Simulation summary

r²SCAN+rVV10 predicts that a (100)-oriented surface of K2SnSe3 (P-1) has a surface energy of 0.24 J m⁻².

HSE06, on the structure from r²SCAN+rVV10 gives In2Se5 (C2/m) a high-frequency dielectric constant (HSE06) of 9.16.

Boltzmann equation in r²SCAN+rVV10, with Se's mass set to 32.1 gives Sb2Se3 (P21/c) (temperature: 300, mass of: Se, mass: 32.1) an off-diagonal share of the phonon thermal conductivity at 300 K from r2SCAN Boltzmann transport with one atomic species assigned a different mass of 7.55 %, a 4-phonon to total scattering rate ratio τ_4ph⁻¹/τ_tot⁻¹ for heat-carrying modes with one element's mass rescaled (phonon BTE, r2SCAN, 300 K) of 9.7 %, a mean free path Λ50 at which the normalized cumulative κ_lat reaches 0.5 (r²SCAN BTE, one element's mass modified, T = 300 K) of 25.1 nm, a r2SCAN phonon thermal conductivity in the a direction at 300 K from Boltzmann transport theory with one element's mass artificially altered of 1.74 W/m-K, a r2SCAN lattice thermal conductivity κ_lat in the b direction at 300 K from the Boltzmann transport equation with one element's mass altered of 0.78 W/m-K and a lattice thermal conductivity along the c axis at 300 K (BTE, r2SCAN, one element's mass modified) of 2.36 W/m-K.

r²SCAN+rVV10 predicts that SbAsTe3 (P21/m) has a compression modulus of 29 GPa.

DFT (r2SCAN) predicts that ScTi3N4 (Pm-3m) has a compression modulus of 273 GPa.

DFT (r2SCAN) gives a (001)-oriented surface of Th5BS4 (I4/m) an electron work function of 2.44 eV.

r²SCAN+U gives PbMn2O6 (P-31m) a compression modulus of 184 GPa.

Boltzmann equation in r²SCAN predicts that Sc2In4O9 (P-3c1) has a relative coherence contribution to the lattice thermal conductivity at 300 K (r2SCAN) of 5.00 %, a κL anisotropy (max/min) at 300 K from the r²SCAN phonon BTE of 1.00, a r2SCAN BTE phonon thermal conductivity κph in the direction of poorest heat conduction at 300 K of 10.38 W/m-K, a mean relative phonon linewidth at 300 K (r2SCAN) of 1.8 % and a r2SCAN BTE lattice thermal conductivity at 300 K, averaged over x, y and z of 10.41 W/m-K.

Boltzmann equation in PET-OMat, on a structure that the potential relaxed and DFT didn't predicts that Dy2NiPtO6 (P21/c) (temperature: 300) (remark: without scattering by spins) has a lattice thermal conductivity along the c axis at 300 K (BTE, MLIP) of 3.06 W/m-K.

BSE on r²SCAN gives orthorhombic ZnSnN2 (Pna21) a N K-edge XLD of 1.73 Mb and an energy of the first N K-edge peak below the conduction band minimum (BSE) of -2.1 eV.

Boltzmann transport with scattering in proportion to the density of states (r²SCAN's bands fitted to HSE06's, with spin-orbit coupling) gives CdI2-type SnSe2 (temperature: 900, bands: hse06) an undoped Seebeck coefficient at 900 K (scattering rate proportional to the DOS) of -516 uV/K.

DFT (r2SCAN) predicts that MnFe3Al4 (P4/mmm) has a compression modulus of 130 GPa.